Relaxed structures from a DFT study of an adlayer of hfac on Al/Cu-terminated θ-CuAl2(101)

They can include metastable forms and reference structures, such as a clean host or a free molecule. Learned potentials proposed many of the starting structures, and made any amorphous part.

A slab (Al64C25Cu32F30H5O10), relaxed in rev-vdW-DF2 with the first 40 atoms held:
166
Lattice="14.366 0 0 -5.9777 13.0633 0 0 0 25" pbc="T T F"
Al 4.841 0.175 6
Al 9.481 1.808 6
Al -0.245 3.441 6
Al 4.395 5.074 6
Al 9.035 6.707 6
Al -0.691 8.339 6
Al 3.949 9.972 6
Al 8.589 11.605 6
Cu 0.677 1.055 6.348
Cu 5.317 2.688 6.348
Cu 9.958 4.321 6.348
Cu 0.232 5.954 6.348
Cu 4.872 7.587 6.348
Cu 9.512 9.22 6.348
Cu -0.214 10.852 6.348
Cu 4.426 12.485 6.348
Al 12.49 0.901 6.696
Al 2.764 2.534 6.696
Al 7.404 4.167 6.696
Al -2.322 5.8 6.696
Al 2.318 7.433 6.696
Al 6.958 9.066 6.696
Al -2.768 10.699 6.696
Al 1.872 12.332 6.696
Al 7.045 1.556 7.896
Al 11.685 3.189 7.896
Al 1.959 4.822 7.896
Al 6.599 6.455 7.896
Al -3.127 8.088 7.896
Al 1.513 9.721 7.896
Al 6.153 11.353 7.896
Al -3.573 12.986 7.896
Cu 4.492 1.402 8.244
Cu 9.132 3.035 8.244
Cu -0.594 4.668 8.244
Cu 4.046 6.301 8.244
Cu 8.686 7.934 8.244
Cu -1.04 9.567 8.244
Cu 3.6 11.2 8.244
Cu 8.24 12.833 8.244
Al 9.997 0.626 8.622
Al 0.341 2.278 8.6
Al 4.948 3.934 8.574
Al 9.584 5.567 8.575
Al -0.131 7.17 8.575
Al 4.462 8.826 8.628
Al 9.101 10.456 8.569
Al -0.653 12.087 8.56
Al 12.455 0.804 9.708
Al 2.803 2.557 9.7
Al 7.38 4.162 9.708
Al -2.341 5.769 9.715
Al 6.942 9.056 9.741
Al -2.824 10.642 9.738
Al 1.789 12.262 9.676
Al 2.263 7.376 9.802
Cu 8.286 1.82 10.139
Cu -1.453 3.345 10.143
Cu -1.873 8.275 10.145
Cu 3.588 0.144 10.186
Cu 3.221 5.019 10.194
Cu 7.829 6.682 10.242
Cu 2.695 9.962 10.248
Cu 7.349 11.551 10.223
Al 5.364 6.344 10.413
Al -4.943 12.953 10.366
Al 5.688 1.754 10.502
Al 0.7 4.76 10.466
Al 9.989 7.984 10.488
Al 0.276 9.538 10.525
Al 4.84 11.372 10.518
Al 10.433 3.059 10.551
Al 0.222 2.231 11.545
Al 9.639 5.42 11.521
Al -0.135 6.997 11.541
Al 4.479 8.805 11.549
Al 9.079 10.236 11.495
Al -0.66 12.293 11.584
Al 9.976 0.585 11.717
Cu 7.428 0.432 11.789
Al 4.955 3.886 11.802
Cu -3.329 11.665 11.903
Cu 12.139 1.799 11.959
Cu 2.32 3.512 11.961
Cu 7.156 5.077 11.986
Cu -2.66 6.818 11.977
Cu 6.536 10.104 12.049
Cu 1.922 8.387 12.095
O -0.395 10.502 12.239
Al 2.567 1.142 12.254
Al -2.056 4.492 12.308
Al 3.381 6.468 12.285
Al -2.217 9.53 12.262
Al 6.855 7.723 12.409
Al 2.414 11.365 12.422
Al 7.699 2.815 12.694
Al 7.537 12.906 12.662
O 3.934 3.981 13.306
C 0.642 10.63 13.305
O -3.812 12.947 13.48
O 6.67 6.428 13.643
O 6.782 11.528 13.669
F 9.461 8.126 13.847
O -2.193 8.811 13.847
O 9.077 2.497 13.921
F 1.374 4.789 13.908
C 3.724 5.285 13.934
C -2.572 7.444 13.913
C 1.233 9.388 13.896
O 3.277 10.631 13.904
F -0.724 12.526 13.867
O 6.394 2.378 13.983
O -1.743 4.436 14.035
C -5.16 12.845 13.994
C 2.499 9.722 14.427
C 0.005 11.436 14.419
F 1.013 2.096 14.533
C 10.398 7.379 14.536
H 0.607 8.71 14.488
F 9.928 6.103 14.563
C 7.677 11.082 14.596
C 2.429 5.146 14.729
C 8.933 11.563 14.699
C 6.061 6.001 14.775
C -1.472 5.386 14.939
C 4.806 5.548 14.93
C -1.688 6.716 14.861
C 0.676 0.876 15.049
F 6.479 9.061 14.998
C 8.973 1.985 15.102
F 10.588 0.284 15.204
C 6.56 2.003 15.197
F -0.877 10.806 15.205
F 0.942 11.981 15.22
F 4.192 1.705 15.256
F 2.075 6.313 15.304
F 11.302 2.344 15.371
H -4.735 11.167 15.441
F 13.759 0.957 15.483
C 7.101 10.12 15.601
C 10.304 1.52 15.705
F 2.49 4.212 15.696
F 7.842 4.796 15.749
H -1.349 7.32 15.708
F 3.987 8.306 15.666
C 7.794 1.756 15.8
F 10.376 7.853 15.801
C 2.977 9.196 15.786
C 5.277 1.831 16.031
H 4.573 5.244 15.952
C 7.015 5.875 15.955
F 1.462 0.698 16.139
F 7.802 6.95 16.106
F -0.269 3.707 16.157
C -1.001 4.826 16.278
F 6.162 10.742 16.349
F 8.038 9.633 16.43
F 1.974 8.611 16.471
F 3.419 10.235 16.522
F 5.362 0.744 16.831
H 7.835 1.369 16.815
F 5.109 2.912 16.831
F 10.245 1.419 17.046
F 12.277 4.51 17.04
F -0.273 5.723 16.986
F 6.382 5.662 17.126

A slab (Al64C25Cu32F30H5O10), relaxed in rev-vdW-DF2 with the first 40 atoms held:
166
Lattice="14.366 0 0 -5.9777 13.0633 0 0 0 25" pbc="T T F"
Al 4.841 0.175 6
Al 9.481 1.808 6
Al -0.245 3.441 6
Al 4.395 5.074 6
Al 9.035 6.707 6
Al -0.691 8.339 6
Al 3.949 9.972 6
Al 8.589 11.605 6
Cu 0.677 1.055 6.348
Cu 5.317 2.688 6.348
Cu 9.958 4.321 6.348
Cu 0.232 5.954 6.348
Cu 4.872 7.587 6.348
Cu 9.512 9.22 6.348
Cu -0.214 10.852 6.348
Cu 4.426 12.485 6.348
Al 12.49 0.901 6.696
Al 2.764 2.534 6.696
Al 7.404 4.167 6.696
Al -2.322 5.8 6.696
Al 2.318 7.433 6.696
Al 6.958 9.066 6.696
Al -2.768 10.699 6.696
Al 1.872 12.332 6.696
Al 7.045 1.556 7.896
Al 11.685 3.189 7.896
Al 1.959 4.822 7.896
Al 6.599 6.455 7.896
Al -3.127 8.088 7.896
Al 1.513 9.721 7.896
Al 6.153 11.353 7.896
Al -3.573 12.986 7.896
Cu 4.492 1.402 8.244
Cu 9.132 3.035 8.244
Cu -0.594 4.668 8.244
Cu 4.046 6.301 8.244
Cu 8.686 7.934 8.244
Cu -1.04 9.567 8.244
Cu 3.6 11.2 8.244
Cu 8.24 12.833 8.244
Al 9.996 0.625 8.621
Al 0.341 2.277 8.599
Al 4.948 3.933 8.573
Al 9.583 5.566 8.575
Al -0.132 7.169 8.574
Al 4.462 8.825 8.628
Al 9.101 10.456 8.568
Al -0.653 12.087 8.56
Al 12.454 0.803 9.706
Al 2.802 2.555 9.699
Al 7.379 4.161 9.709
Al -2.342 5.767 9.714
Al 6.942 9.055 9.74
Al -2.824 10.642 9.738
Al 1.788 12.26 9.675
Al 2.263 7.373 9.8
Cu 8.286 1.819 10.139
Cu -1.453 3.342 10.143
Cu -1.874 8.274 10.144
Cu 3.589 0.143 10.188
Cu 3.221 5.016 10.193
Cu 7.829 6.681 10.241
Cu 2.695 9.959 10.248
Cu 7.349 11.55 10.223
Al 5.363 6.342 10.413
Al -4.943 12.949 10.365
Al 5.688 1.747 10.501
Al 10.435 3.056 10.549
Al 0.701 4.755 10.465
Al 9.989 7.981 10.488
Al 0.276 9.535 10.524
Al 4.84 11.367 10.517
Al 0.221 2.226 11.544
Al 9.64 5.417 11.519
Al -0.136 6.993 11.538
Al 4.478 8.801 11.549
Al 9.078 10.233 11.494
Al -0.662 12.291 11.591
Al 9.977 0.58 11.714
Cu 7.429 0.426 11.787
Al 4.956 3.881 11.796
Cu -3.329 11.662 11.903
Cu 12.139 1.794 11.958
Cu 2.321 3.506 11.959
Cu 7.155 5.077 11.984
Cu -2.66 6.816 11.976
Cu 6.534 10.102 12.047
Cu 1.921 8.38 12.091
O -0.395 10.496 12.236
Al 2.563 1.137 12.255
Al -2.041 4.496 12.304
Al 3.378 6.463 12.285
Al -2.221 9.526 12.262
Al 6.857 7.721 12.409
Al 2.411 11.36 12.42
Al 7.703 2.815 12.682
Al 7.532 12.899 12.66
O 3.934 3.974 13.3
C 0.641 10.622 13.303
O -3.818 12.941 13.479
O 6.667 6.421 13.639
O 6.775 11.524 13.67
F 9.461 8.121 13.847
O -2.193 8.807 13.848
O 9.078 2.501 13.914
F 1.373 4.781 13.904
C 3.722 5.276 13.931
C -2.572 7.44 13.913
C 1.232 9.379 13.893
O 3.274 10.624 13.901
F -0.729 12.514 13.862
O 6.394 2.372 13.966
O -1.74 4.433 14.033
C -5.166 12.838 13.993
C 2.499 9.713 14.423
C 0.003 11.426 14.417
F 1.004 2.09 14.53
C 10.398 7.373 14.536
H 0.607 8.696 14.48
F 9.929 6.097 14.561
C 7.67 11.077 14.596
C 2.428 5.134 14.727
C 8.927 11.556 14.697
C 6.059 5.992 14.771
C -1.47 5.382 14.938
C 4.806 5.537 14.927
C -1.688 6.713 14.862
C 0.668 0.87 15.047
F 6.474 9.053 14.998
C 8.97 1.986 15.094
F 10.585 0.285 15.222
F 4.188 1.696 15.236
C 6.557 1.995 15.181
F -0.88 10.796 15.203
F 0.937 11.973 15.219
F 2.074 6.299 15.305
F 11.3 2.346 15.36
H -4.741 11.16 15.44
F 13.751 0.95 15.481
C 7.095 10.114 15.601
C 10.3 1.528 15.704
F 2.489 4.196 15.69
F 7.842 4.787 15.741
H -1.35 7.317 15.71
F 3.985 8.293 15.66
C 7.79 1.75 15.786
F 10.374 7.847 15.801
C 2.976 9.185 15.781
H 4.574 5.232 15.948
C 7.015 5.865 15.949
C 5.273 1.821 16.012
F 1.455 0.692 16.136
F 7.801 6.94 16.101
F -0.268 3.702 16.155
C -0.998 4.822 16.277
F 6.156 10.736 16.348
F 8.033 9.628 16.429
F 1.972 8.6 16.466
F 3.419 10.222 16.518
F 5.356 0.732 16.81
H 7.829 1.362 16.8
F 5.104 2.9 16.814
F 10.24 1.446 17.046
F 12.28 4.506 17.04
F -0.268 5.718 16.985
F 6.384 5.651 17.121

A slab (Al64C25Cu32F30H5O10), relaxed in rev-vdW-DF2 with the first 40 atoms held:
166
Lattice="14.366 0 0 -5.9777 13.0633 0 0 0 25" pbc="T T F"
Al 4.841 0.175 6
Al 9.481 1.808 6
Al -0.245 3.441 6
Al 4.395 5.074 6
Al 9.035 6.707 6
Al -0.691 8.339 6
Al 3.949 9.972 6
Al 8.589 11.605 6
Cu 0.677 1.055 6.348
Cu 5.317 2.688 6.348
Cu 9.958 4.321 6.348
Cu 0.232 5.954 6.348
Cu 4.872 7.587 6.348
Cu 9.512 9.22 6.348
Cu -0.214 10.852 6.348
Cu 4.426 12.485 6.348
Al 12.49 0.901 6.696
Al 2.764 2.534 6.696
Al 7.404 4.167 6.696
Al -2.322 5.8 6.696
Al 2.318 7.433 6.696
Al 6.958 9.066 6.696
Al -2.768 10.699 6.696
Al 1.872 12.332 6.696
Al 7.045 1.556 7.896
Al 11.685 3.189 7.896
Al 1.959 4.822 7.896
Al 6.599 6.455 7.896
Al -3.127 8.088 7.896
Al 1.513 9.721 7.896
Al 6.153 11.353 7.896
Al -3.573 12.986 7.896
Cu 4.492 1.402 8.244
Cu 9.132 3.035 8.244
Cu -0.594 4.668 8.244
Cu 4.046 6.301 8.244
Cu 8.686 7.934 8.244
Cu -1.04 9.567 8.244
Cu 3.6 11.2 8.244
Cu 8.24 12.833 8.244
Al 10.026 0.616 8.609
Al 0.261 2.278 8.578
Al 4.937 3.925 8.574
Al 9.584 5.564 8.587
Al -0.119 7.168 8.6
Al 4.488 8.841 8.625
Al 9.086 10.448 8.589
Al -0.633 12.095 8.579
Al 2.739 2.527 9.601
Al 7.402 4.128 9.688
Al -2.338 5.784 9.738
Al -2.832 10.679 9.745
Al 1.799 12.285 9.731
Al 12.458 0.777 9.751
Al 2.313 7.434 9.76
Al 6.952 9.018 9.795
Cu 8.314 1.77 10.075
Cu 3.195 5.018 10.13
Cu 3.6 0.159 10.198
Cu -1.491 3.361 10.167
Cu -1.877 8.306 10.16
Cu 7.811 6.639 10.266
Cu 2.701 9.972 10.279
Cu 7.351 11.526 10.256
Al 5.778 1.746 10.442
Al -4.939 13.017 10.384
Al 0.64 4.773 10.462
Al 5.317 6.371 10.475
Al 9.974 7.97 10.49
Al 0.261 9.609 10.542
Al 10.377 3.091 10.578
Al 4.852 11.328 10.57
Al 9.119 10.255 11.497
Al 0.228 2.263 11.563
Al 9.56 5.43 11.613
Al -0.149 7.032 11.559
Al 4.447 8.698 11.56
Al 9.954 0.596 11.709
Al 4.859 3.857 11.662
Al -0.674 12.418 11.712
Cu 7.425 0.549 11.855
Cu 2.34 3.578 11.863
Cu -3.347 11.751 11.941
Cu 12.113 1.818 11.964
Cu 7.05 5.017 11.973
Cu -2.681 6.836 11.989
Cu 1.901 8.39 12.086
Cu 6.568 9.981 12.104
O -0.42 10.588 12.244
Al 2.716 1.282 12.307
Al 12.236 4.504 12.333
Al 2.611 6.115 12.293
Al -2.23 9.598 12.255
Al 2.38 11.461 12.457
Al 6.733 7.546 12.604
Al 7.485 12.858 12.602
Al 7.323 2.803 12.994
C 0.614 10.678 13.316
O 2.095 0.053 13.472
O 3.786 5.984 13.664
O 6.809 11.495 13.689
O -2.071 8.848 13.817
C 1.189 9.413 13.846
C -2.516 7.503 13.907
F 9.551 8.293 13.854
O 3.258 10.627 13.864
F -0.793 12.524 13.926
O -1.737 4.469 14.048
C -5.231 12.992 13.962
O 8.847 2.551 14.064
O 6.637 6.613 14.166
F 0.608 2.299 14.271
C 2.503 9.643 14.29
H 0.571 8.696 14.397
O 6.171 2.461 14.454
C 10.463 7.524 14.545
C -0.005 11.454 14.459
F 9.937 6.272 14.609
C 7.703 11.188 14.672
F 1.538 5.245 14.765
C 8.918 11.761 14.767
C 0.481 1.089 14.915
C 3.878 5.562 14.879
C -1.668 6.752 14.871
C -1.482 5.417 14.957
F 10.543 0.35 15.216
C 8.886 2.019 15.233
F 11.217 2.432 15.221
F 6.862 9.031 15.2
F 0.937 12.035 15.228
F 2.776 3.529 15.334
C 6.271 6.099 15.298
F 4.334 8.485 15.262
F -0.839 10.806 15.279
F 13.583 1.036 15.398
C 2.65 4.87 15.461
C 3.07 8.893 15.48
C 6.497 1.975 15.6
H -4.748 11.477 15.557
C 10.286 1.6 15.698
C 5.02 5.613 15.66
H -1.345 7.346 15.731
C 7.186 10.244 15.724
F 2.322 7.806 15.794
F 10.479 8.035 15.799
F 4.251 1.231 15.871
F 8.183 4.855 15.92
F 1.321 1.137 15.974
C 7.792 1.726 16.042
F -0.305 3.758 16.254
C -1.079 4.857 16.319
C 7.384 5.884 16.332
F 6.062 10.74 16.294
C 5.323 1.672 16.546
F 8.145 6.97 16.502
F 3.077 9.707 16.559
H 4.926 5.217 16.667
F 8.087 10.027 16.701
F 2.457 5.144 16.759
H 7.955 1.284 17.021
F 10.382 1.551 17.04
F 12.161 4.503 17.005
F -0.427 5.77 17.08
F 4.968 2.8 17.216
F 5.657 0.743 17.466
F 6.897 5.532 17.545

A slab (Al64C30Cu32F36H6O12), relaxed in rev-vdW-DF2 with the first 40 atoms held:
180
Lattice="14.366 0 0 -5.9777 13.0633 0 0 0 25" pbc="T T F"
Al 4.841 0.175 6
Al 9.481 1.808 6
Al -0.245 3.441 6
Al 4.395 5.074 6
Al 9.035 6.707 6
Al -0.691 8.339 6
Al 3.949 9.972 6
Al 8.589 11.605 6
Cu 0.677 1.055 6.348
Cu 5.317 2.688 6.348
Cu 9.958 4.321 6.348
Cu 0.232 5.954 6.348
Cu 4.872 7.587 6.348
Cu 9.512 9.22 6.348
Cu -0.214 10.852 6.348
Cu 4.426 12.485 6.348
Al 12.49 0.901 6.696
Al 2.764 2.534 6.696
Al 7.404 4.167 6.696
Al -2.322 5.8 6.696
Al 2.318 7.433 6.696
Al 6.958 9.066 6.696
Al -2.768 10.699 6.696
Al 1.872 12.332 6.696
Al 7.045 1.556 7.896
Al 11.685 3.189 7.896
Al 1.959 4.822 7.896
Al 6.599 6.455 7.896
Al -3.127 8.088 7.896
Al 1.513 9.721 7.896
Al 6.153 11.353 7.896
Al -3.573 12.986 7.896
Cu 4.492 1.402 8.244
Cu 9.132 3.035 8.244
Cu -0.594 4.668 8.244
Cu 4.046 6.301 8.244
Cu 8.686 7.934 8.244
Cu -1.04 9.567 8.244
Cu 3.6 11.2 8.244
Cu 8.24 12.833 8.244
Al 9.92 0.66 8.514
Al 0.283 2.272 8.545
Al -0.252 7.192 8.514
Al 4.477 8.803 8.545
Al 5.008 3.931 8.573
Al 9.63 5.555 8.595
Al 9.202 10.463 8.573
Al -0.542 12.087 8.595
Al 12.387 0.834 9.606
Al 2.215 7.366 9.606
Al 2.734 2.456 9.669
Al 6.928 8.987 9.669
Al 7.393 4.152 9.82
Al -2.778 10.684 9.82
Al -2.329 5.716 9.958
Al 1.865 12.247 9.958
Cu 3.65 0.119 10.129
Cu -1.418 3.33 10.148
Cu 3.249 4.952 10.139
Cu 7.845 6.651 10.129
Cu 2.776 9.862 10.148
Cu 7.443 11.483 10.139
Cu 8.275 1.813 10.23
Cu -1.897 8.344 10.23
Al 5.695 1.605 10.493
Al 10.402 3.253 10.527
Al 9.89 8.137 10.493
Al 0.23 9.784 10.527
Al 1.187 0.093 10.565
Al 0.712 4.588 10.594
Al 5.381 6.625 10.565
Al 4.906 11.12 10.594
Al 10.033 0.486 11.366
Al -0.139 7.017 11.367
Al 5.173 3.962 11.579
Al 9.541 5.564 11.647
Al 9.367 10.493 11.579
Al -0.63 12.096 11.647
Cu 12.011 1.858 11.803
Cu 1.839 8.389 11.803
Cu 2.672 3.48 11.925
Cu 6.866 10.011 11.925
Cu 7.324 0.477 12.012
Al 0.11 2.231 11.952
Cu -2.848 7.009 12.012
Al 4.304 8.763 11.952
Cu 7.142 5.305 12.074
Al 3.085 6.342 12.122
Cu -3.03 11.837 12.074
Al 7.279 12.874 12.122
Al 8.125 3.054 12.721
Al -2.046 9.586 12.721
O 2.435 2.296 13.482
O 6.629 8.828 13.482
Al 3.183 0.631 13.61
Al 7.378 7.163 13.609
O 7.207 1.791 13.695
O -2.965 8.323 13.695
C 1.002 2.165 13.846
O 3.58 5.968 13.768
C 5.196 8.697 13.847
O 7.775 12.499 13.767
Al 11.136 2.091 13.882
Al 0.965 8.623 13.882
F 1.064 4.555 14.015
F 5.258 11.087 14.016
O 9.461 2.758 14.223
O -0.711 9.291 14.223
F 11.47 5.71 14.391
F -0.843 6.455 14.401
F 1.299 12.241 14.391
F 3.352 12.986 14.402
C 0.62 3.423 14.637
C 4.814 9.954 14.638
O 4.565 0.823 14.661
F -0.745 3.53 14.713
C 4.363 6.39 14.72
O 8.76 7.355 14.66
F 3.449 10.061 14.714
C -5.809 12.922 14.72
C 0.943 0.982 14.78
C 5.137 7.514 14.781
C 8.121 0.016 15.05
C 7.564 1.479 15.03
C -2.607 8.011 15.031
F 7.384 4.405 15.087
C -2.05 6.548 15.05
F -2.786 10.938 15.087
O 11.658 1.51 15.444
F 4.71 4.152 15.364
O 1.486 8.041 15.444
F 8.906 10.685 15.364
C 8.761 2.46 15.463
C -1.411 8.993 15.463
H 1.433 1.142 15.747
H 5.627 7.673 15.748
C 5.134 1.209 15.792
C 9.329 7.741 15.792
F 1.072 3.481 15.902
C 4.367 5.372 15.862
F 5.266 10.011 15.902
C 8.562 11.904 15.861
C 6.427 1.513 16.007
C 8.27 3.853 15.962
F 9.332 4.68 16.04
C 10.622 8.046 16.007
C -1.901 10.385 15.962
F -0.839 11.212 16.041
F -1.884 6.053 16.281
F 2.31 12.584 16.281
F 3.134 5.261 16.387
F 7.329 11.792 16.387
C 10.891 1.573 16.535
C 0.72 8.105 16.535
C 9.605 1.945 16.59
C -0.567 8.477 16.59
F 3.229 2.232 16.783
F 7.425 8.765 16.784
F 5.223 5.671 16.854
F -4.948 12.204 16.854
C 4.187 1.295 16.99
H 6.693 1.745 17.034
C 8.382 7.825 16.989
H -3.479 8.277 17.034
F 3.538 0.117 17.177
F 7.683 3.814 17.169
F 7.73 6.649 17.173
F -2.488 10.347 17.169
H 9.114 1.939 17.562
H -1.058 8.471 17.562
C 11.587 1.114 17.814
F 12.911 1.366 17.765
C 1.415 7.644 17.813
F 2.739 7.895 17.764
F 1.245 6.313 18.005
F 5.442 12.845 18.004
F 4.809 1.602 18.146
F 9.003 8.129 18.146
F 11.083 1.737 18.906
F 0.913 8.269 18.906

A slab (Al64C30Cu32F36H6O12), relaxed in rev-vdW-DF2 with the first 40 atoms held:
180
Lattice="14.366 0 0 -5.9777 13.0633 0 0 0 25" pbc="T T F"
Al 4.841 0.175 6
Al 9.481 1.808 6
Al -0.245 3.441 6
Al 4.395 5.074 6
Al 9.035 6.707 6
Al -0.691 8.339 6
Al 3.949 9.972 6
Al 8.589 11.605 6
Cu 0.677 1.055 6.348
Cu 5.317 2.688 6.348
Cu 9.958 4.321 6.348
Cu 0.232 5.954 6.348
Cu 4.872 7.587 6.348
Cu 9.512 9.22 6.348
Cu -0.214 10.852 6.348
Cu 4.426 12.485 6.348
Al 12.49 0.901 6.696
Al 2.764 2.534 6.696
Al 7.404 4.167 6.696
Al -2.322 5.8 6.696
Al 2.318 7.433 6.696
Al 6.958 9.066 6.696
Al -2.768 10.699 6.696
Al 1.872 12.332 6.696
Al 7.045 1.556 7.896
Al 11.685 3.189 7.896
Al 1.959 4.822 7.896
Al 6.599 6.455 7.896
Al -3.127 8.088 7.896
Al 1.513 9.721 7.896
Al 6.153 11.353 7.896
Al -3.573 12.986 7.896
Cu 4.492 1.402 8.244
Cu 9.132 3.035 8.244
Cu -0.594 4.668 8.244
Cu 4.046 6.301 8.244
Cu 8.686 7.934 8.244
Cu -1.04 9.567 8.244
Cu 3.6 11.2 8.244
Cu 8.24 12.833 8.244
Al 9.902 0.634 8.531
Al 9.489 5.578 8.547
Al -0.228 7.192 8.527
Al 4.603 8.821 8.52
Al 0.418 2.283 8.616
Al 4.92 3.938 8.57
Al 9.089 10.438 8.587
Al -0.563 12.108 8.574
Al -2.398 5.672 9.547
Al 12.359 0.788 9.571
Al 2.19 7.382 9.625
Al 2.817 2.55 9.842
Al 7.395 4.18 9.802
Al -2.652 10.673 9.776
Al 1.88 12.188 9.778
Al 6.995 8.961 9.853
Cu 2.908 9.798 10.108
Cu 8.25 1.756 10.174
Cu -1.332 3.246 10.177
Cu -1.865 8.259 10.208
Cu 3.607 0.131 10.278
Cu 5.534 5.799 10.279
Al 4.796 11.468 10.335
Al 10.498 2.982 10.391
Cu 3.108 5.131 10.364
Cu 7.825 6.667 10.444
Al 9.982 7.919 10.444
Al 0.363 9.622 10.398
Cu -4.579 12.119 10.366
Al 5.704 1.535 10.542
Al 0.449 5.12 10.524
Cu 7.357 11.406 10.454
Al 4.447 7.862 11.217
Al 9.592 5.369 11.436
Al -0.614 12.035 11.48
Al 14.142 0.409 11.57
Al 9.929 0.546 11.626
Al 4.814 3.801 11.565
Cu -2.587 6.497 11.761
Al 9.256 10.084 11.78
Cu 7.454 0.237 11.919
Cu 12.117 1.698 11.941
Cu 1.847 3.697 11.948
Cu 5.853 9.909 11.898
Al -0.165 7.321 11.973
Cu 2.05 8.532 11.976
Al 2.225 1.222 12.201
Al 7.842 3.032 12.227
Al -1.913 9.509 12.259
Al 11.845 4.169 12.55
Al 2.24 6.175 12.634
Al 7.222 7.945 12.69
F -3.53 9.827 12.847
Al 1.687 10.998 12.75
Al 5.992 12.275 12.815
O 8.971 4.351 12.883
O -1.087 10.974 12.986
Al -0.195 2.778 13.054
O 4.283 3.23 13.207
O 8.371 9.378 13.301
Al 3.921 9.713 13.305
O -1.202 8.252 13.401
O 7.814 1.992 13.68
C 10.083 4.081 13.796
F 6.519 4.444 13.853
O 2.479 1.071 14.008
C -0.045 10.935 14.036
F -4.582 11.61 14.128
F 10.114 6.457 14.182
F 5.71 0.244 14.295
O 6.871 7.294 14.315
C 4.651 3.105 14.442
O 2.741 6.163 14.377
C 8.864 1.992 14.538
O 6.71 12.285 14.486
C 9.903 2.847 14.575
C -0.69 8.59 14.639
C 8.832 9.505 14.613
O -0.564 2.299 14.788
C 10.076 5.228 14.794
C 5.713 4.072 14.912
C -0.121 9.762 14.913
C -4.796 10.578 14.949
C -0.438 12.109 14.915
O 3.668 9.085 14.963
F 2.579 12.756 14.966
C 2.982 1.428 15.14
F -0.564 6.326 15.188
F -1.767 12.022 15.217
F 5.145 5.21 15.338
C 4.055 2.282 15.374
H 10.645 2.678 15.354
C 7.419 7.692 15.481
C 8.77 0.904 15.571
F 1.609 4.136 15.601
F 11.146 5.135 15.604
F 8.974 5.235 15.575
C 2.514 6.324 15.636
C 8.397 8.605 15.63
C -0.944 7.547 15.67
C 6.671 12.58 15.742
C 13.253 1.983 15.906
F 6.487 3.57 15.876
H 0.261 9.9 15.924
F -2.264 7.484 15.965
C 3.113 8.727 16.059
F 5.937 10.341 16.094
F -4.173 10.714 16.106
F 0.223 12.141 16.084
F 1.213 0.19 16.165
F 9.89 0.774 16.314
C 12.799 0.747 16.359
C 2.306 0.917 16.429
F 7.748 1.121 16.425
H 4.408 2.36 16.402
C 2.124 5.071 16.429
C 2.613 7.476 16.398
F -0.987 4.285 16.507
H 8.753 8.826 16.631
F 5.439 7.36 16.732
F 3.246 11.01 16.733
C 6.469 11.41 16.716
C 6.787 7.177 16.771
F -0.29 7.769 16.826
C -1.274 3.077 16.982
F 7.001 5.871 17.045
F 3.207 4.537 17.054
F 3.14 0.186 17.202
F 1.917 1.969 17.195
C 3.031 9.77 17.19
F 7.661 11.035 17.254
H 12.548 0.739 17.42
F 11.805 3.096 17.44
F 1.228 5.338 17.398
H 2.285 7.377 17.432
F 1.794 9.756 17.765
F 5.672 11.745 17.752
F 7.236 7.861 17.854
F -0.492 2.837 18.062
F 3.921 9.503 18.17
